Calculated properties

CaLaIr4As4 (P4/mmm), +4.5% biaxial strain in the (001) plane, other dimensions held by r²SCAN → electronic density of states near the Fermi level (within about 0.2 eV) 0.591 states/eV per atom, strain energy per atom 70.36 meV/atom, average in-plane normal stress (+ tensile, − compressive) 11.60 GPa
monoclinic Ni₈Co₄Fe (C2/m, no. 12), at 4 GPa by GGA-PBEsol → cell parameter a 7.747 angstrom, lattice parameter b 3.438 angstrom, c-axis lattice parameter 10.07 angstrom, theoretical density 9.458 g/cm3, ⟨dNN⟩ 2.423 angstrom, shortest Fe–X distance (X in the first shell) 2.436 angstrom